Simulation summary

compound, space group, method, remark, result
VMnIr6, P-6m2, r²SCAN, -, E_form -0.38 eV per atom
Y6RuTe2, P-62m, r²SCAN+rVV10, -, Te 5p PDOS per atom integrated over occupied states 4.4; occupied Te 5p band centre relative to E_F -4.40 eV
V2LiO6H, C2/c, r²SCAN, -, density of states effective mass for electrons 5.4 m_0; conduction band effective density of states N_c at room temperature 3.1e+20 per cm³; energy offset of the second conduction band from the first 0.00 eV; hole effective mass m_h* 5.6 m_0; hole density-of-states effective mass 16 m_0; VB effective density of states at room temperature 1.6e+21 per cm³
MgBiNaBr6, P-31c, r²SCAN+rVV10 shifted to the HSE06 gap, -, "photon energy hν at the 1 per micron onset of direct absorption 4.47 eV; calculated blueshift of the absorption onset from the bandgap 0.25 eV; photon energy hν at the 10 per micron onset of direct absorption 4.51 eV; linear absorption coefficient (direct transitions, 589 nm) 0.00 per μm; η_max of an ideal 0.5 μm thick solar cell (direct transitions only) 0.0 %"
PuPbO4, Pbcm, r²SCAN+U, -, local magnetic moment on Pu 1.87 μB
Ga3Ru4Mo, I4/mmm, r²SCAN, -, mean atoms-in-molecules (AIM) basin volume for Mo 12.7 Å³; mean atoms-in-molecules (AIM) basin volume for Ru 16.1 Å³; mean atoms-in-molecules (AIM) basin volume for Ga 11.0 Å³
Co6CaP4, P-6m2, r²SCAN, -, magnetic moment per atom 0.00 Bohr magnetons per atom
C3H9Cl4SSb, C2/c, r²SCAN+rVV10, -, C–H nearest-neighbor distance 1.09 Å; C–S nearest-neighbor distance 1.78 Å; Sb–Cl nearest-neighbor distance 2.41 Å; H–Cl nearest-neighbor distance 2.86 Å
PdSrP2O7, Imma, r²SCAN, -, energy separation between the two highest valence bands 1.05 eV
Cs2Mo3O19P5, P21/m, HSE06, -, calculated VBM–CBM gap 1.24 eV
Zn4CuNi2, I4/mmm, r²SCAN, -, mean atomic volume 13.1 Å^3/atom
Ba4ZnSn, C2/c, r²SCAN, -, mean atomic volume 46.8 Å^3/atom
AuNiY2C, P4/mmm, r²SCAN, "metallic, and in good metals electrons carry most of the heat", electronic thermal conductivity from the Wiedemann–Franz law at room temperature 32 W/(m·K); bulk-to-shear modulus ratio 2.25; compressional wave velocity 4.81 km s⁻¹; v_t 2.54 km s⁻¹; average sound velocity 2.84 km s⁻¹; Θ_D 321 K; minimum lattice thermal conductivity 0.79 W/(m·K)
GaAgLa2S5, Cmc21, r²SCAN, -, energy separation between the two highest valence bands 0.00 eV
AlMgON, Pca21, r²SCAN shifted to the HSE06 gap, -, n(0) 1.83; ε_∞ 3.34; refractive index at 589 nm 1.86; long-wavelength refractive-index anisotropy 0.031; birefringence (λ = 589 nm) 0.035; Abbe number V_d 39
SnBaBr6, C2/m, r²SCAN+rVV10, -, b-axis hole effective mass 0.84 m_0; effective hole mass 3° away from the [10−1] direction 1.3 m_0; effective hole mass 12° away from the [101] direction 4.2 m_0